Computed values

Calculations on NaAgGa₂O₄ (Pc, #7) with DFT-HSE06 yield a heat of formation of -1.6 eV per atom.